First-principles data

Within r²SCAN, W2Y3SbO12 (P2, #3) is found to have a density of 6.92 g/cm³, an energy above competing phases of 38 meV/atom and a cohesive energy of 6.52 eV/atom.
Zr2CO (C2/c, #15) was studied in r²SCAN, where its density equals 6.92 g/cm³, its energy above competing phases equals 45 meV/atom, its cohesive energy equals 7.40 eV/atom and its states at Fermi level equals 0.30 per eV per atom.
Th3As5S (P21/c) was studied in r²SCAN, where its density equals 8.45 g/cm³, its energy above competing phases equals 75 meV/atom, its cohesive energy equals 5.26 eV/atom and its states at Fermi level equals 0.14 per eV per atom.
Within r²SCAN, Al7Zr2Ba2Te (P-3m1, #164) is found to have a density of 4.03 g/cm³, an energy above competing phases of 83 meV/atom, a cohesive energy of 4.24 eV/atom and a states at Fermi level of 0.29 per eV per atom.
Ti3TaSn2C3 (P21/m) was studied in r²SCAN, where its density equals 7.82 g/cm³, its cohesive energy equals 6.43 eV/atom and its states at Fermi level equals 0.343 per eV per atom.
LT-NiMg2H4 was studied in r²SCAN, where its density equals 2.77 g/cm³, its energy above competing phases equals -57 meV/atom and its cohesive energy equals 2.79 eV/atom. Measurements on it find a density of 2.685 g/cm³.
ZrScN2 (P4/nmm, #129) was studied in r²SCAN, where its density equals 5.82 g/cm³, its energy above competing phases equals 13 meV/atom, its cohesive energy equals 6.91 eV/atom and its states at Fermi level equals 0.22 per eV per atom.
Li2O (Fm-3m) was studied in r2SCAN+rVV10, where its density equals 2.08 g/cm³, its energy above competing phases equals -737 meV/atom and its cohesive energy equals 4.03 eV/atom. When it is measured, the density is 2.01 g/cm³ (fluorite, X-ray) and the cohesive energy is 278.83 kcal/mol (single crystal, atomization enthalpy at 298.15 K).
Pt3Ta (P2_1/m, #11) was studied in r²SCAN, where its density equals 20.40 g/cm³, its energy above competing phases equals -78 meV/atom, its cohesive energy equals 7.02 eV/atom and its states at Fermi level equals 0.32 per eV per atom.
Within r2SCAN+U, V2Ni3O8 (P2_1/c, #14) is found to have a density of 4.57 g/cm³ and an energy above competing phases of 62 meV/atom. Measurements on V2Ni3O8 (Cmce) find a density of 4.86 g/cm³ (powder, X-ray density, X-ray and neutron diffraction).
Within r²SCAN, TcPt14CuO16 (P-1, #2) is found to have a density of 12.75 g/cm³, an energy above competing phases of 158 meV/atom and a cohesive energy of 4.66 eV/atom.
Zn3Hg3Se4S2 (Fdd2, #43) was studied in r2SCAN+rVV10, where its density equals 6.71 g/cm³, its energy above competing phases equals 49 meV/atom and its cohesive energy equals 2.56 eV/atom.
Within r²SCAN, HfBa3O5 (P4/ncc, #130) is found to have a density of 6.32 g/cm³, an energy above competing phases of 123 meV/atom and a cohesive energy of 6.12 eV/atom.
Within r2SCAN+rVV10, CsAl2Ti4N3 (P-3) (no spin) is found to have a density of 3.28 g/cm³, a cohesive energy of 5.49 eV/atom and a states at Fermi level of 0.537 per eV per atom.
Rh7Mg4As6 (Im-3m, #229) was studied in r²SCAN, where its density equals 7.98 g/cm³, its energy above competing phases equals -71 meV/atom, its cohesive energy equals 4.35 eV/atom and its states at Fermi level equals 0.33 per eV per atom.
Ti13W2O32 (C2) was studied in r2SCAN+rVV10, where its density equals 5.05 g/cm³ and its cohesive energy equals 6.83 eV/atom.
Al2SnS4 (Fddd) was studied in r2SCAN+rVV10, where its density equals 3.22 g/cm³, its energy above competing phases equals 21 meV/atom and its cohesive energy equals 4.35 eV/atom.
Within r²SCAN, calcio-olivine (Ca2SiO4) is found to have a density of 2.98 g/cm³ and a cohesive energy of 6.21 eV/atom. In the lab, it shows a density of 2.965 g/cm³ (γ (calico-olivine), synchrotron powder diffraction).
Within r²SCAN, GaNaTe2 (I4/mcm, #140) is found to have a density of 4.96 g/cm³, an energy above competing phases of 8 meV/atom and a cohesive energy of 2.83 eV/atom.
Within r2SCAN+rVV10, Ga3Co2Li2 (I4/mmm, #139) is found to have a density of 6.12 g/cm³, an energy above competing phases of 75 meV/atom, a cohesive energy of 3.39 eV/atom and a states at Fermi level of 0.38 per eV per atom.
Within r²SCAN, ZrHfSiN4 (Imma, #74) is found to have a density of 7.20 g/cm³, a cohesive energy of 6.49 eV/atom and a states at Fermi level of 0.137 per eV per atom.
In12Ag6Pd8IrRhLi4 (F-43m, #216) was studied in rev-vdW-DF2, where its density equals 9.55 g/cm³, its energy above competing phases equals 47 meV/atom and its states at Fermi level equals 0.30 per eV per atom.
Within r2SCAN+rVV10, SnBa2 (Pnma, #62) is found to have a density of 5.02 g/cm³, an energy above competing phases of -63 meV/atom and a cohesive energy of 3.41 eV/atom.
Within r²SCAN, Ru8Y3CsGe4Si2As2 (P4mm, #99) is found to have a density of 7.36 g/cm³, an energy above competing phases of 92 meV/atom, a cohesive energy of 5.34 eV/atom and a states at Fermi level of 0.51 per eV per atom.
Co3ZnN (Pm-3m) was studied in r²SCAN, where its density equals 8.27 g/cm³, its cohesive energy equals 4.14 eV/atom and its states at Fermi level equals 0.497 per eV per atom.
Within r²SCAN, CsCl-type RhMg (Pm-3m, #221) is found to have a density of 7.17 g/cm³, an energy above competing phases of -62 meV/atom, a cohesive energy of 4.04 eV/atom and a states at Fermi level of 0.45 per eV per atom.
Within r2SCAN+rVV10, Pd4CdHgTe12 (P-1, #2) is found to have a density of 8.09 g/cm³, an energy above competing phases of 47 meV/atom, a cohesive energy of 3.03 eV/atom and a states at Fermi level of 0.39 per eV per atom.
Within r²SCAN, LaSi (Cmcm, #63) is found to have a density of 5.35 g/cm³, an energy above competing phases of -32 meV/atom, a cohesive energy of 5.11 eV/atom and a states at Fermi level of 0.46 per eV per atom. In experiments on LaSi (Pnma), the density is 5.43 g/cm³ (X-ray).
Within r²SCAN, Nb5TiC4 (C2/m, #12) is found to have a density of 7.23 g/cm³, an energy above competing phases of 46 meV/atom, a cohesive energy of 7.37 eV/atom and a states at Fermi level of 0.38 per eV per atom.
NiCuTe2 (P3m1, #156) was studied in r²SCAN, where its density equals 6.68 g/cm³, its cohesive energy equals 3.37 eV/atom and its states at Fermi level equals 0.693 per eV per atom.
Within r²SCAN, CuBiO3 (R3c, #161) is found to have a density of 9.09 g/cm³, an energy above competing phases of 64 meV/atom and a cohesive energy of 3.86 eV/atom.
Be3Cu2Ni (P-3m1, #164) was studied in r²SCAN, where its density equals 6.36 g/cm³, its energy above competing phases equals 20 meV/atom, its cohesive energy equals 4.18 eV/atom and its states at Fermi level equals 0.32 per eV per atom.